Simulation summary

Calculations on a Ga atom (bonded to 6 O; 3.48 Å from the defect) at an O vacancy (charge 0; the missing O was bonded to 3 Ga; nearest metals Ga at 1.5 Å, Ga at 1.6 Å, Ga at 2.1 Å, Ga at 3.2 Å and Ga at 3.4 Å) in a-Ga2O3 with HSE06 on r²SCAN geometries (remark: such values missed their lab check; a learned potential made the glass) yield a gallium-71 quadrupolar coupling C_Q of -13.9 MHz.
Calculations on a Ga atom (bonded to 5 O; 2.69 Å from the defect) at an O vacancy holding two H (charge +2; as one H on metal and a hydroxyl; the missing O was bonded to 2 Ga; nearest metals Ga at 1.8 Å, Ga at 2.0 Å, Ga at 2.7 Å, In at 3.3 Å and In at 3.5 Å) in amorphous In-Ga oxide (In:Ga = 1:2) with LAK on r²SCAN geometries (remark: such values missed their lab check; a learned potential made the glass) yield a gallium-71 quadrupolar coupling C_Q of 14.6 MHz.